Simulation summary

crystal, theory, remark, spin moment of Rh [μB]
B2 HoRh, BLYP, 4f moments left out, 0.00